- In-doped SiGe (F-43m, 8.7×10²⁰ cm⁻³, 3.7% of Ge sites substituted), ordered-alloy model without spin-orbit coupling, periodic arrangement of neutral dopant atoms, undoped bulk r2SCAN cell dimensions: TASK on r²SCAN geometries (remark: the same calculation in HSE06 missed its lab check) calculated change in the band gap (undoped host with as many holes in jellium) 0.021 eV, optical effective mass (undoped host with as many holes in jellium) 0.302 m_e, unscreened plasma energy (undoped host with as many holes in jellium) 1.99 eV
- gaseous IrMe(CO)2⁻, doublet, anion of: dicarbonyl(methyl)iridium: ωB97X-D3(BJ) zero-point energy 1.376 eV
- alpha-quartz silica, cadmium on the silicon site (Cd(Si)), total spin moment of 1 μB in the +1 charge state and 0 μB in the 0 charge state: HSE (remark: it has rearranged away from the named sites; the same atoms are lower as another defect; such values missed their lab check) relaxation energy (charge +1, from the geometry of charge 0) 1.14 eV, Huang Rhys factor (charge +1, from the geometry of charge 0) 44, effective phonon energy (charge +1, along the +1/0 configuration coordinate) 19 meV, relaxation energy (charge 0, from the geometry of charge +1) 1.59 eV, Huang Rhys factor (charge 0, from the geometry of charge +1) 55, effective phonon energy (charge 0, along the +1/0 configuration coordinate) 24 meV
- amorphous In-Ga-Zn oxide (In:Ga:Zn = 2:3:1), O atom (bonded to 3 In and 1 Zn at 2.08 to 2.19 Å), defect-free, quenched sample 1: LAK on r²SCAN geometries (remark: such values missed their lab check; a learned potential made the glass) quadrupole coupling C_Q of ¹⁷O 2.86 MHz
- an O vacancy in a stack of amorphous HfO2 between W(110) electrodes with 6.2 more O per nm², 7.9 Å from the electrode's outer plane at interface 1, in the amorphous HfO2, at a site bonded to 3 Hf, 8.8×10¹³ per cm²: HSE (remark: one site in one model; only metastable here) charge state at the electrode's Fermi level 1 e, number of Bader electrons that the electrode gains from the defect 0.34, shortest distance across the vacancy, Hf-Hf 3.23 Å
- extra Bi atom in organosilicate glass (SiCOH), CH₂ bridge fraction 25%, q = -1, E_F = E_g/2 above the VBM, average of the lowest-energy sites of all cells: DD-PBE0 on r²SCAN geometries (remark: not checked against measurements; the glass is a bond-switching model) solution energy (against a free Bi atom) 2.13 eV
- melt-quenched amorphous InGaZnO₄ (quench rate 270 K/ps), Ga atom (with a share of the trapped electrons; neighbours O at 1.85, 1.92 and 1.95 Å; nearest metal In at 2.62 Å; 2.16 Å from the defect) at an O vacancy holding one H (charge -1; as H on metal; the missing O was bonded to 1 In, 1 Ga and 2 Zn; nearest metals Zn at 1.8 Å, In at 2.0 Å, Ga at 2.2 Å, Zn at 2.3 Å and In at 3.4 Å): r²SCAN (remark: a learned potential made the glass; it may ionize in a larger cell; metals trap two of the electrons, and in HSE06 such forms are almost never as stable as charge +1; includes a lasting rearrangement of the glass) gain of s electrons in the atom's sphere (relative to the same atom without the defect) 0.11
- a free-standing (-111) film of 5 cation layers cut from monoclinic (P21/c) HfO2, with 3 HCl taken up on each face per 44 Å² cell: one-shot HSE06 on r²SCAN+rVV10 orbitals and geometries (remark: not checked against measurements) surface energy (mean of both faces, relative to the crystal and free HCl at 0 K) -0.18 J/m2, energy relative to the bulk monoclinic (P21/c) phase and free HCl at 0 K -47.8 meV per cation, energy change from the bare film (per HCl taken up, negative if favorable) -1.183 eV